Computed values

[PET-OMat-S (machine-learned potential)] Ga3SbAs2 (P3m1, #156), neutral As vacancy (site 1 of 4), 48-atom supercell, elemental reference states: defect formation enthalpy ΔH_f = 2.8 eV
[GGA-PBE] HfSn3S7Se (P3m1, #156), neutral S vacancy (site 3 of 7), 36-atom supercell, elemental reference states (remark: doubtful: it includes the strain energy of another functional's geometry): defect formation enthalpy ΔH_f = 1.2 eV
[DFT-LDA] ordered Ge0.25Si0.75O2 (Cmmm, #65), neutral O vacancy (site 2 of 3), 24-atom supercell, elemental reference states (remark: doubtful: it includes the strain energy of another functional's geometry): defect formation enthalpy ΔH_f = 5.8 eV
[GGA-PBE] TaMoN2 (P-6m2, #187), neutral Mo-on-Ta antisite defect, 36-atom supercell, elemental reference states (remark: doubtful: it includes the strain energy of another functional's geometry): defect formation enthalpy ΔH_f = 1.1 eV
[r²SCAN] Ca2Mg4AsBi3 (P3m1), neutral Mg-on-Ca antisite (6-fold site), 30-atom cell, from the pure elements: defect formation enthalpy ΔH_f = 2.0 eV
[MACE-MPA-0 (machine-learned potential)] half-Heusler LiMgBi, neutral Bi vacancy, 24-atom supercell, elemental reference states: defect formation enthalpy ΔH_f = 2.5 eV
[SCAN] Laves phase KBi2, neutral K-on-Bi antisite defect, supercell size: 24 atoms, chemical potential limit: Bi-rich (remark: doubtful: it includes the strain energy of another functional's geometry): defect formation enthalpy ΔH_f = 1.3 eV
[GGA-PBEsol] CdZn5O6 (R3, #146), neutral O vacancy (site 2 of 4), 24-atom supercell, elemental reference states: defect formation enthalpy ΔH_f = 3.3 eV
[PBE+D3(BJ)] WSSe (P-6m2, #187), neutral Se vacancy, 24-atom supercell, elemental reference states: defect formation enthalpy ΔH_f = 2.8 eV
[DFT-LDA] zincblende Si0.5Ge0.5, neutral Ge interstitial, supercell size: 32 atoms, chemical potential limit: Ge-rich (remark: doubtful: it includes the strain energy of another functional's geometry): defect formation enthalpy ΔH_f = 3.2 eV
[PBE+D3(BJ)] ordered TaSe1.5S0.5 (P3m1, #156), neutral Ta vacancy (next to 6 Se), 24-atom supercell, elemental reference states: defect formation enthalpy ΔH_f = 3.5 eV
[MACE-MPA-0 (machine-learned potential)] PtCoFe6 (R-3m), neutral Pt vacancy, 32-atom cell, from the pure elements: defect formation enthalpy ΔH_f = 2.5 eV
[r²SCAN] TiCu6Al (Pmm2, #25), neutral Cu vacancy (site 1 of 4), 32-atom supercell, elemental reference states (remark: doubtful: it includes the strain energy of another functional's geometry): defect formation enthalpy ΔH_f = 1.0 eV
[optB88-vdW] NbSiC2 (P63mc), neutral C-on-Si antisite, 32-atom cell, from the pure elements (remark: doubtful: it includes the strain energy of another functional's geometry): defect formation enthalpy ΔH_f = 3.8 eV
[PBE+D3(BJ)] ordered Hf0.5Ti0.5Te2 (P-3m1, #164), neutral O interstitial, 24-atom supercell, elemental reference states (remark: doubtful): defect formation enthalpy ΔH_f = -2.1 eV
[PBE+D3(BJ)] ordered WS0.75Se1.25 (P3m1, #156), neutral W vacancy (site 2 of 4), 36-atom supercell, elemental reference states: defect formation enthalpy ΔH_f = 5.3 eV